a free-standing (-101) film of 8 cation layers cut from monoclinic (P21/c) Hf0.5Zr0.5O2, Hf and Zr in alternate planes, with 2 × (O replaced by 2 F) on each face per 35 Å² cell | r2SCAN+rVV10 (remark: not checked against measurements; the k-mesh can miss a band edge) | ionisation energy (mean of both faces): 9.24 eV | electron affinity χ (two-surface average): 4.85 eV | calculated bandgap energy (counting any surface states): 4.4 eV
reaction IrF6* + Si* → IrF5* + SiF* on Si-terminated IrSi(011) (axes b < a < c) | RPBE//rev-vdW-DF2 (remark: the path may rise further; only an estimate, as no saddle converged; further bonds break past the saddle) | E<sub>act</sub> vs. separately adsorbed reactants: 0.33 eV
otherwise H-terminated Ge(001)-(2×1), reaction SiH3Cl(g) → SiH3* + Cl* (dissociative adsorption) at the two atoms of one dimer (bare Ge and bare Ge), 2.56 nm² cell | r2SCAN+rVV10 | ΔZPE‡ (transition state minus adsorbed state): -0.02 eV | ΔZPE of the transition state relative to the separated reactants: 0.01 eV | zero-point vibrational contribution to ΔE<sub>ads</sub> in the pre-reaction state: 0.02 eV | zero-point vibrational contribution to the energy of reaction, with the separated reactants as the zero of energy and the product as the final state: 0.00 eV
AlMe3 adsorbed on bare α-Al2O3(1-102), coverage 0.82 per nm², intact | r2SCAN+rVV10 | shortest C-Al bond length between adsorbate and surface: 2.18 Å | shortest Al-O bond length between adsorbate and surface: 1.80 Å | largest change in Al-C bond length on adsorption: 0.128 Å
HCl on fluorinated anatase-phase TiO<sub>2</sub>(101) with terminal and bridging F densities of 5.2 and 5.2 nm⁻², coverage 0.86 per nm², intact | RPA+rSE@PBEsol//r2SCAN+rVV10 (remark: not checked against measurements) | adsorption energy, defined as E(adsorbate/surface) − E(surface) − E(free adsorbate): -0.22 eV
zb-GaN with 18.8% of the cations replaced by Be and 6.25% of the N sites left vacant for charge compensation, stress-free, one quasi-random Ga39Be9N45 cell | r2SCAN+rVV10 | average Bader charge of Ga: 1.62 e | average Bader charge of Be: 1.72 e | average Bader charge of N: -1.75 e
Co at the (10-12)[1-210] symmetric tilt grain boundary in hcp Ru, substituting for Ru, 2.92 solute atoms per nm² | r2SCAN + Landauer transport (remark: this method missed its lab check on pure metals' clean boundaries; what a magnetic solute adds depends strongly on the functional; the functionals differ on the solute's moment; may not be converged) | specific resistance, ↑ spin channel only: 1.02 fΩ m² | specific resistance for spin-down electrons: 1.02 fΩ m²
Si(110) with H termination away from the reaction site, reaction PH3(g) → PH2* + H* (dissociative adsorption; PH2 goes to the Si atom and H to the Ge atom) at two bonded surface atoms (bare Si and bare Ge), 1.25 nm² cell | transition-state theory on HSE06-D3(BJ)//r2SCAN+rVV10 (remark: r2SCAN+rVV10 missed its lab check on barriers) | lg(k/s⁻¹), adsorbed state → TS, at 1000 °C: 9.8
missing O atom with N added, near the boundary of amorphous HfO<sub>2</sub> on amorphous InGa<sub>3</sub>Zn<sub>2</sub>O<sub>8</sub>, 2.5 Å into the amorphous InGa3Zn2O8 from interface 1 | HSE06 hybrid DFT (remark: one site in one model) | integrated spin density in charge state +2: 1 μ_B | nearest-neighbor distance of the N atom, to O, charge state +2: 1.326 Å | IAO-based partial atomic charge on N at total charge +2: -0.27 e | Hirshfeld spin population of the most spin-polarized atom, N, charge state +2: 0.64 μ_B
monoclinic HfO<sub>2</sub>(-111) hydroxylated to 2.3 bridged and 2.3 terminal OH groups/nm², N atom (in C10H31N5Ta; bonded to H, 2 C and Ta; donating an H bond to O) of reacted Ta(NMe2)5 (turned into C10H31N5Ta (with H from the slab, on Hf and O)), coverage 0.76 per nm² | HSE06 ΔSCF on r2SCAN+rVV10 geometries (remark: not checked against measurements; other products may be lower) | core-level N 1s binding-energy shift (relative to N bonded to 2 C and Ta in gaseous Ta(NMe2)5, the mean over its unlike such atoms): 1.77 eV
clean m-ZrO<sub>2</sub>(-111), N atom (in C2H6N; bonded to 2 C, and to Zr of the surface) of reacted Zr(NMe2)4 (split into C6H18N3Zr (on O and Zr) and C2H6N (on Zr)), coverage 0.75 per nm² | r2SCAN on r2SCAN+rVV10 geometries (remark: other products may be lower) | Bader atomic charge q(N) in the electronic ground state: -1.26 e | Bader charge of N with the core hole (hole charge included): -1.20 e | Bader electrons gained by the adsorbate upon core-hole creation (overestimates the charge transfer): 0.28
second transition state in the aqueous cleavage of the Si-O bond of Si(OH)3-OSi(OH)3 (a cluster model of SiO2) by HF with HCl, 3 further explicit waters, etchant at 1 mol/L, its parts already together, associative path; at this point: H transfer | B3LYP-D4/C-PCM | internuclear distance of the scissile Si–O bond to the leaving group: 1.817 Å | magnitude of the imaginary vibrational frequency: 182 cm⁻¹
NiSi(111) slab with Ni/Si termination and a NO adsorbate layer, 1.16 nm² cell | optB88-vdW//rev-vdW-DF2 (remark: not checked against measurements; the surface itself rearranges; at best metastable in rev-vdW-DF2) | mean adsorption energy per adsorbate at 10.4 per nm² (negative values mean binding): -1.88 eV
oxygen vacancy in amorphous mixed Ga–Zn oxide, metal ratio Ga:Zn = 1:1, 162-atom sample no. 4 | HISS + transition-state theory with r2SCAN prefactors (remark: a learned potential made the glass; not checked against measurements; corrected for the glass's own relaxation) | log10 D (cm²/s) at 100 °C, E<sub>F</sub> at the CBM, with trapping in charge state 0: -40.7 | log10 D (cm²/s) at 200 °C, E<sub>F</sub> at the CBM, with trapping in charge state 0: -31.9 | log10 D (cm²/s) at 300 °C, E<sub>F</sub> at the CBM, with trapping in charge state 0: -26.1 | log10 D (cm²/s) at 400 °C, E<sub>F</sub> at the CBM, with trapping in charge state 0: -22.0
RuO<sub>4</sub> adsorbate on the unpassivated Ta-terminated θ-TaN(0001) surface, coverage 1.12 per nm², reacted: split into Ru (on Ta) and 4 × O (on Ta), 4 Ru-O bonds opened | r2SCAN+rVV10 (remark: this method missed its lab check; the surface is metastable, as it has a lower form; other products may be lower) | reactive adsorption energy from the gas (negative if exothermic): -20.39 eV
the aqueous conversion of [Ti(C2O4)(OH)2(H2O)2] (distorted octahedral, singlet, ligand bound by 2 carboxyl O) to [Ti(C2O4)(OH)2(H2O)] (trigonal bipyramidal, singlet, ligand bound by 2 carboxyl O), balanced by liquid water; ligand, in any protonation state: oxalate | r2SCAN-D4/SMD//B3LYP-D4 with no outer waters (remark: not checked against measurements) | standard Gibbs energy difference (products − reactants) at 25 °C: 17.9 kJ mol⁻¹
gas-phase reaction B(NEtMe)3 + H2O → B(NEtMe)2(OH) + HNEtMe | CCSD(T)//PBE0-D3(BJ) (remark: not checked against measurements; the barrier from the reactants' complex may be much higher) | single-step enthalpy of the transition state relative to separated reactants at 298 K: 103.0 kJ mol⁻¹
amorphous In-Ga-Zn oxide (In:Ga:Zn = 3:1:1), In atom (with a share of the trapped electrons; neighbours O at 2.04, 2.06, 2.17 and 2.36 Å; nearest metal Ga at 2.66 Å; 1.77 Å from the defect) at an O vacancy (charge 0; the missing O was bonded to 3 In and 1 Ga; nearest metals Ga at 1.6 Å, In at 1.8 Å, In at 2.4 Å, In at 2.7 Å and In at 3.4 Å) | HSE06 ΔSCF on r2SCAN geometries (remark: not checked against measurements; a learned potential made the glass) | E<sub>B</sub>(In 3d) − ⟨E<sub>B</sub>(In 3d, defect-free film)⟩: -0.20 eV
dissociative electron ionization of gaseous (AlBr<sub>3</sub>)2 to AlBr<sub>3</sub>⁺, neutral AlBr<sub>3</sub> and 2 electrons | ωB97M-V//ωB97X-D3(BJ) (remark: not checked against measurements) | thermodynamic threshold energy at 0 K: 11.67 eV
β-Si<sub>3</sub>N<sub>4</sub>, As<sub>N</sub>, on the N site with 3 Si neighbours at a mean 1.74 Å, net spin 1 μB at charge -3 and 0 μB at charge -4 | r2SCAN meta-GGA (remark: it has rearranged away from the named sites; one charge is never the lowest (negative U); an unsure charge correction; such barriers missed their lab check, and real ones can be far lower) | classical e⁻ capture barrier (CCD curve crossing, q<sub>initial</sub> = -3): 0.03 eV | activation barrier for capture of an electron at charge -3, Marcus model: 0.02 eV
threefold-coordinated Ga atom with one dangling bond and three N neighbours, near the interface between HfO<sub>2</sub> and GaN(0001), 0.7 Å into the GaN from interface 1, the Ga face, (0001), of GaN against HfO2, total charge 0, reaction: Ga• + H2 → Ga-H + H | RPBE (remark: one path at one site in one model; the end was held apart, and is no minimum; the released atom ends up bonded, not free; a doubtful saddle; no saddle lies above both ends; not checked against measurements) | reverse barrier: 0.00 eV
reaction CH* → C* + H* on Al/Sc-terminated Al3Sc(111) precovered with 14.6 N per nm², 1.16 nm² cell | rev-vdW-DF2 (remark: this method missed its lab check on clean surfaces' barriers; the surface itself rearranges; the layer rearranges into a lower form than its reference; the layer has a lower arrangement that the search missed; the barrier may be too high, as the path starts above the reactants' lowest state; counts from the reactant's rearranged layer; may include a further rebuilding of the surface) | activation energy (E<sub>a</sub>) relative to the adsorbed reactant state: 1.86 eV
gas-phase dissociative electron attachment e⁻ + TiCl3(OEt) → TiCl3⁻ + OEt | ωB97M-V//ωB97X-D3(BJ) (remark: not checked against measurements; a structure keeps a stray imaginary mode) | thermodynamic threshold energy at 0 K: 1.65 eV
gas-phase reaction GaH2Cl → GaH2 + Cl | ωB97M(2)//PBE0-D3(BJ) (remark: not checked against measurements) | bond dissociation enthalpy (BDE) at 298 K: 446.4 kJ mol⁻¹
N<sub>2</sub>O on α-cristobalite SiO<sub>2</sub>(101) with 2.4 trimethylsiloxy and 2.4 OH groups per nm², coverage 0.61 per nm², reacted: CH3N2O (with CH3 from the surface, on Si) | HSE06-D3//r2SCAN+rVV10 (remark: not checked against measurements; one of several forms of this termination; other products may be lower) | reactive adsorption energy from the gas (negative if exothermic): -0.67 eV
wurtzite Ga0.75Sc0.25N with Al on 33.3% of the cation sites, stress-free, one quasi-random Ga20Al16Sc12N48 cell | DFT (PBEsol) (remark: not checked against measurements) | kt²: 10.8 %
SBr(g) + e⁻ → S⁻(g) + Br(g) | CCSD(T)//ωB97X-D3(BJ) (remark: not checked against measurements) | thermodynamic threshold energy at 0 K: 0.36 eV
reaction ZrCl<sub>3</sub>(NSi<sub>2</sub>H<sub>6</sub>)(g) → ZrCl<sub>2</sub>(NSi<sub>2</sub>H<sub>6</sub>)(g) + Cl(g) | B2GP-PLYP-D3(BJ)//ωB97X-D3(BJ) (remark: not checked against measurements) | bond strength (BDE, 0 K): 5.06 eV
In on the Al site at the 180° domain boundary on the (10-10) plane in wurtzite AlN, the zigzag inversion boundary IDB*, charge 0, one defect per 93 Å² of wall, wall moving held flat | r2SCAN+rVV10 (remark: not checked against measurements) | energy barrier for the domain wall to step through the defect in the easier direction: 3.341 eV | activation energy of the single wall step that crosses the defect, taken in the harder direction: 3.420 eV | overall barrier to wall passage through the defect, lower-barrier direction: 3.504 eV | highest overall energy barrier for domain-wall motion past the defect in the harder direction: 3.511 eV | DW migration barrier, defect-free, same wall area: 3.109 eV
tetragonal (P42/nmc) HfO2 with Ca on 3.12% of the cation sites and compensating vacancies on 1.56% of the O sites, clamped to the polar phase's (001) plane at -3% biaxial strain, in its own lowest orientation, one quasi-random Hf31CaO63 cell | r2SCAN+rVV10 | effective CN of Ca: 6.6 | mean Ca bond length: 2.296 Å | effective CN of Hf: 6.5 | mean Hf bond length: 2.117 Å | effective CN of O: 3.3 | mean O bond length: 2.120 Å
hydrogen transfer from adsorbed SiHN(CH<sub>3</sub>)<sub>2</sub> to the Si-terminated HfSi(210) surface (b < c < a setting) to form adsorbed SiN(CH<sub>3</sub>)<sub>2</sub> | rev-vdW-DF2 (remark: this method missed its lab check) | activation energy (E<sub>a</sub>) relative to the adsorbed reactant state: 0.56 eV
low-density a-InGaZnO<sub>4</sub> (ρ = 5.24 g/cm³), Ga atom (bonded to 4 O; 3.21 Å from the defect) at an O vacancy holding one H (charge -1; as H on metal; the missing O was bonded to 1 Ga and 2 Zn; nearest metals Zn at 1.6 Å, Ga at 1.7 Å, Zn at 2.1 Å, Zn at 2.8 Å and Zn at 3.7 Å) | r2SCAN meta-GGA (remark: such values missed their lab check; a learned potential made the glass; it may ionize in a larger cell; metals trap two of the electrons, and in HSE06 such forms are almost never as stable as charge +1) | ⁷¹Ga NMR quadrupolar coupling parameter C_Q: -10.9 MHz | η<sub>Q</sub>: 0.65